DFT results

formula  space group  system  method  remark  result
F + Zn system (two neutral atoms in free space)  -  energies in the center-of-mass system, collision at zero impact parameter, lowest state found  scalar-relativistic CCSD(T)  not checked against measurements  closest-approach distance at 1 eV 1.372 angstrom; closest-approach distance at 3 eV 1.314 angstrom; closest-approach distance at 10 eV 1.192 angstrom; closest-approach distance at 30 eV 1.030 angstrom; closest-approach distance at 100 eV 0.808 angstrom; closest-approach distance at 300 eV 0.593 angstrom
SiH4 adsorbed on GaN(0001), with three F for every four top Ga atoms  -  coverage 0.95 per nm², reacted: split into SiH3 (on F) and H (on Ga), 1 Si-H bond opened  rev-vdW-DF2//r2SCAN+rVV10  not checked against measurements; the slab has an unscreened polarization field; other products may be lower  ΔE_ads, reactive, from the gas phase (exothermic < 0) -1.20 eV
amorphous Ga2O3  -  O atom (bonded to 3 Ga at 1.83 to 1.99 Å) (the 3rd highest in coupling of 3 such), defect-free, quenched sample 2  LAK on r2SCAN geometries  such values missed their lab check; a learned potential made the glass  ¹⁷O quadrupole coupling constant (C_Q) -4.43 MHz
the gas-phase reaction BiH2(OMe) → BiH3 + HCHO  -  -  ωB97M(2)//PBE0-D3(BJ)  not checked against measurements  one-step enthalpy of the transition state relative to the reactants at 298 K 218.6 kJ mol⁻¹
Fe + Au system (two neutral atoms in free space)  -  pair energy minus the sum of the isolated-atom energies, lowest state found  scalar-relativistic PBE0  not checked against measurements  energy relative to the separated atoms at R = 0.8 Å 429.0 eV; energy relative to the separated atoms at R = 0.9 Å 255.9 eV; energy relative to the separated atoms at R = 1 Å 157.4 eV; energy relative to the separated atoms at R = 1.1 Å 99.24 eV; energy relative to the separated atoms at R = 1.2 Å 63.77 eV; energy relative to the separated atoms at R = 1.3 Å 40.94 eV
gaseous BMeF2  -  name: difluoro(methyl)borane  ωB97M-V without VV10//ωB97X-D3(BJ)  not checked against measurements  orientationally averaged static electronic polarizability 4.18 Å^3
α-quartz silica  P3221  defect pair of silicon-site aluminum and interstitial copper, charge +1, spin 1/2, about C1 symmetry, nucleus: Al with 4 O at 1.67 to 1.81 Å, part of the defect, 2.73 Å from the atom with the most spin  DD-PBE0 on HSE06 geometries  -  Voronoi atomic spin population ρ -0.001 electrons
Sb substituting for Si at the coincidence interface of tetragonal MoSi2(110) with β-Si3N4(0001)  -  areal solute density 1/0.53 nm⁻², commensurate 3:1 surface cells, θ = 29.9°, ε(Si3N4) = 3.1%, 2.8%  DFT-r2SCAN  not checked against measurements; an idealized interface, with no sites tried inside the Si3N4  energy change on moving the solute from a substitutional site in bulk MoSi2 to the most stable segregation site -1.51 eV
gaseous FeCl3  -  name: iron trichloride  B2GP-PLYP-D3(BJ)//ωB97X-D3(BJ)  not checked against measurements; a ground state's spin is unsure  IP_ad 11.21 eV
N(CH3)3 adlayer on Al-terminated RuAl(100)  -  supercell area of 1.07 nm²  rev-vdW-DF2  not checked against measurements  average adsorption energy per adsorbate at a coverage of 0.9 nm⁻² (negative if bound) -0.99 eV; average adsorption energy per adsorbate at a coverage of 1.9 nm⁻² (negative if bound) -0.94 eV; average adsorption energy per adsorbate at a coverage of 2.8 nm⁻² (negative if bound) -0.90 eV
gaseous C4H3N2 (SMILES [c]1ccnnc1)  -  -  ωB97M-V//ωB97X-D3(BJ)  not checked against measurements  electron affinity E(optimized neutral) − E(optimized anion) 1.92 eV
monoclinic hafnium oxide  -  hafnium-site carbon, 1×10²⁰ cm⁻³ defects in the -4 charge state, C displaced on relaxation into an interstitial–vacancy-like pair, without phonon–carrier scattering  HSE06 (partly with r2SCAN force constants) + T-matrix and Boltzmann transport  the same calculation in r2SCAN missed its lab check on dopants that give free carriers; the host's anharmonic force constants fit less well than usual  mode-averaged phonon scattering rate at 1.5 THz due solely to defect-induced mass disorder 0.84 ns⁻¹; mode-averaged phonon scattering rate at 2 THz due solely to defect-induced mass disorder 2.5 ns⁻¹; mode-averaged phonon scattering rate at 3 THz due solely to defect-induced mass disorder 14 ns⁻¹; mode-averaged phonon scattering rate at 4 THz due solely to defect-induced mass disorder 38 ns⁻¹; mode-averaged phonon scattering rate at 6 THz due solely to defect-induced mass disorder 53 ns⁻¹; mode-averaged phonon scattering rate at 8 THz due solely to defect-induced mass disorder 17 ns⁻¹
aqueous conversion of [Al(H3SiO4)(OH)(H2O)4]⁺ (octahedral, singlet, ligand bound by 1 O, protonated at O ×3) to [Al(H3SiO4)(OH)(H2O)3]⁺ (trigonal bipyramidal, singlet, ligand bound by 1 O, protonated at O ×3)  -  balanced by liquid water; ligand, in any protonation state: silicate  ωB97M-V/SMD//B3LYP-D4 with no outer waters  not checked against measurements  standard Gibbs energy difference (products − reactants) at 25 °C 4.7 kJ mol⁻¹
hexagonal ruthenium (Ru)  P63/mmc  F adatom on the (0001) surface, A step (close-packed, square microfacet) of the unreconstructed stepped (01-19) surface, 10.5 Å mean terrace width, A/B steps alternating, 1 F every 8.1 Å along the step  r2SCAN+rVV10 on rescaled PBEsol geometries  not checked against measurements  terrace-to-step segregation energy (lowest-energy site on each, positive for enrichment at steps) 0.53 eV; change in step energy per unit length on moving F from the terrace to the step -65 meV/Å; log10 of the step-to-terrace site occupancy ratio (most stable site of each, dilute Boltzmann estimate at 25 °C) 8.9; log10 of the step-to-terrace site occupancy ratio (most stable site of each, dilute Boltzmann estimate at 200 °C) 5.6; log10 of the step-to-terrace site occupancy ratio (most stable site of each, dilute Boltzmann estimate at 400 °C) 3.9
gaseous ZrCp(NMe2)2  -  name: (cyclopentadienyl)bis(dimethylamido)zirconium  ωB97M-V without VV10//ωB97X-D3(BJ)  -  total dipole moment 0.65 D
diamond cubic Si  Fd-3m  vacancy of Si next to interstitial O, net spin 1 μB at charge +1 and 0 μB at charge 0  DD-r2SCAN  -  ε(1+/0) − Ev 0.09 eV; Ec − ε(1+/0) 1.06 eV
elementary step SiCH3* → CH3* + Si* on the Ni-terminated (100) surface of δ-Ni2Si (axes b < a < c)  -  -  optB88-vdW//rev-vdW-DF2  not checked against measurements; the surface itself rearranges  energy change of the surface reaction, each species adsorbed on its own 0.40 eV
hexagonal TiReSi  P-62m  cell and coordinates from the r²SCAN meta-GGA  DFT-r2SCAN  -  ρ₀λ product along a (constant mean free path approximation) 60.2 ×10⁻¹⁶ Ω m²; ρ₀λ product along c (constant mean free path approximation) 19.8 ×10⁻¹⁶ Ω m²; ratio λ/⟨σ⟩ of mean free path to direction-averaged conductivity (constant λ) 35.8 ×10⁻¹⁶ Ω m²
an antiparallel bilayer of SnS2 on GaS sliding from AbbA BaC to AbbA CbA stacking  -  sites lettered from the bottom, anions in capitals, strained to a common lattice  optB86b-vdW  not checked against measurements; sensitive to the choice of valence shells  interlayer binding energy (in AbbA CbA stacking) 19.57 meV/Å²; sliding barrier (out of AbbA CbA stacking) 16.56 meV per unit cell; sliding barrier per area (out of AbbA CbA stacking) 1.453 meV/Å²; sliding barrier (out of AbbA BaC stacking) 13.66 meV per unit cell; peak interlayer shear stress (out of AbbA CbA stacking) 342 MPa
α-AlF3(01-12) + 1 AlF3  -  ligand transfer F* + AlCl(CH3)2 → CH3* + AlFCl(CH3), which hands CH3 to the added Al atom (originally bonded to 5 F; already with 2 CH3 in place of as many F), 1.92 nm² supercell  r2SCAN+rVV10  -  carbon-aluminum distance in the transition-state geometry, for the bond that forms 2.11 angstrom; aluminum-fluorine distance in the transition-state geometry, for the bond that forms 1.89 angstrom; r(Al-C) at the TS, bond broken 2.12 angstrom; lower bound on ν‡, the imaginary frequency at the saddle point 78 1/cm
Ge dangling bond backed by two Si and one Ge near the interface of SiO2 on relaxed Si0.25Ge0.75(001)  -  at a depth of 0.9 Å in the Si0.25Ge0.75 from interface 1  DFT-HSE06  one site in one model; one charge is only metastable; this method failed its lab check on Si and SiC  vertical transition level relative to the valence band maximum of Si0.25Ge0.75, q = +1 → 0 -0.11 eV; energy gained by relaxing the defect in charge state 0 from the geometry of charge state +1 0.33 eV; ΔQ = (Σ mi ΔR_i²)^½ between charge states +1 and 0 3.5 amu^½ Å
c-[C(C)CCHCHCHCH]* → CCHCHCHCHCC* on Mo(110)  -  -  r2SCAN+rVV10//rev-vdW-DF2  the same calculation in rev-vdW-DF2 missed its lab check  Ea from the adsorbed reactant 0.89 eV
Tc + Ag system (two neutral atoms in free space)  -  lowest electronic state obtained, classical binary collision, repulsive part of the potential only, energy in the centre-of-mass frame  scalar-relativistic Hartree-Fock  not checked against measurements  transport cross section at 100 eV 4.98 Å²; transport cross section at 300 eV 3.13 Å²; transport cross section at 1000 eV 1.82 Å²; transport cross section at 3000 eV 0.996 Å²
HfO2 in the polar orthorhombic phase (space group Pca2_1, No. 29) with uncompensated V_O on 1.56% of O sites  -  single-domain (111)-oriented film, -2% biaxial strain, Hf32O63 supercell, axis 1 along the long axis, axis 3 along the polarization referenced to fluorite  DFT-r2SCAN  not checked against measurements  C44 100 GPa; C55 104 GPa; C66 147 GPa
SnSe2 monolayer supported on a polar α-In2Se3-like In2S3 monolayer  -  commensurate 1×1/1×1 heterobilayer, strain applied to the polar layer, whose dipole points at SnSe2 on its 4-fold coordinated face  rev-vdW-DF2  not checked against measurements  energy per unit area required to separate the layers 16.67 meV/Å^2; interlayer separation measured between the facing planes of atoms 2.980 angstrom; electrostatic potential difference (top vacuum minus bottom vacuum) 1.407 V
amorphous phase of In-Ga-Zn-O with 1:4:1 cation stoichiometry  -  O atom (bonded to 1 In and 3 Ga; to 1 In and 2 Ga without the defect; 3.81 Å from the defect) at interstitial H (charge -1; as a hydroxyl; nearest metals Ga at 2.4 Å, Zn at 2.5 Å, Zn at 2.5 Å, Ga at 2.8 Å and In at 3.0 Å)  HSE06 on r2SCAN geometries  such values missed their lab check; a learned potential made the glass; it may ionize in a larger cell; metals trap two of the electrons, and in HSE06 such forms are almost never as stable as charge +1  ¹⁷O quadrupole coupling constant (C_Q) 2.95 MHz
the gas-phase reaction MoCl3(NMe2)2 → MoCl3(NMe2) + NMe2  -  -  PBE0-D3(BJ)  -  Mo-L bond length in the reactant (L = leaving ligand, bound through N) 1.888 angstrom; total Wiberg-Mayer bond order to the dissociating ligand 1.20; relaxed force constant of the breaking bond 212 N/m; q_Bader(LG), reactant (LG = leaving group) -0.19 e; electronic bond dissociation energy without fragment relaxation 311 kJ mol⁻¹
Cu  Fm-3m  in shear on (001) along [100], other stresses relaxed  DFT-r2SCAN  -  shortest Cu–Cu bond length at peak stress among bonds present in the unstrained crystal 2.46 angstrom; max. Cu-Cu interatomic distance at max. stress (zero-strain neighbor list) 2.74 angstrom
gaseous (3-aminopropyl)triethoxysilane (APTES)  -  Si atom (bonded to 3 O and C), isolated molecule  r2SCAN ΔSCF on r2SCAN+rVV10 geometries  -  Si 2p3/2 ionization potential (IP, relative to vacuum, aligned to one experimental line) 106.84 eV; Si 2p3/2 binding energy shift relative to Si bonded to 4 H in gas-phase SiH4 -0.26 eV; initial-state component of the Si 2p3/2 binding energy shift with respect to Si coordinated by 4 H atoms in gaseous SiH4 0.17 eV; final-state term of ΔBE(Si 2p3/2) vs. gas-phase SiH4 (reference Si bonded to 4 H) -0.43 eV
Ruddlesden-Popper Ba3Ti2O7  -  (001) film at 0% biaxial strain, space group Fmm2, the ideal Ruddlesden-Popper cell's axes a ≤ b, single domain at 0 K and fixed strain  DFT (LDA)  the same calculation in r2SCAN+rVV10 missed its lab check; functionals disagree on how polar it is; the cell is polar, so this may be a frozen ferroelectric's response  out-of-plane εr between E = −1 and +1 MV/cm 27.4; induced polarization along the film normal at E = 1 MV/cm 2.34 μC cm⁻²; out-of-plane Wst at 1 MV/cm 1.17 J/cm³
gas-phase electron-impact dissociative ionization SnH3(SH) + e⁻ → SH⁺ + SnH3 + 2e⁻  -  -  r2SCAN-D4//ωB97X-D3(BJ)  not checked against measurements  0 K thermochemical limit for the reaction 13.37 eV
NbCl2⁺ + O + 2e⁻ channel in electron ionization of gaseous NbOCl2  -  -  PBE0-D3(BJ)//ωB97X-D3(BJ)  not checked against measurements  0 K thermochemical limit for the reaction 15.16 eV